## Ti4GaC2Se (P-6m2)
DFT (PBEsol) results
remark: without LO-TO splitting
highest optical phonon frequency at Γ: 635 cm-1

## In2Cu2Sn (C2/c)
r2SCAN meta-GGA results
remark: without LO-TO splitting
highest optical phonon frequency at Γ: 215 cm-1

## VW3N4 (Imm2)
DFT (PBEsol) results
remark: without LO-TO splitting
highest optical phonon frequency at Γ: 625 cm-1

## Rh5Ni (P4/mmm)
SevenNet-l3i5 (machine-learned potential) results
remark: without LO-TO splitting
highest optical phonon frequency at Γ: 294 cm-1

## CaSn2 (R-3m)
SevenNet-0 (machine-learned potential) results
remark: without LO-TO splitting
highest optical phonon frequency at Γ: 140 cm-1

## Au3Sn2Sb (C2/c)
DFT (PBEsol) results
remark: without LO-TO splitting
highest optical phonon frequency at Γ: 157 cm-1

## CuAlF6 (R-3)
SevenNet-l3i5 (machine-learned potential) results
remark: without LO-TO splitting
highest optical phonon frequency at Γ: 571 cm-1

## NiO2F (C2221)
r2SCAN meta-GGA results
remark: without LO-TO splitting
highest optical phonon frequency at Γ: 1076 cm-1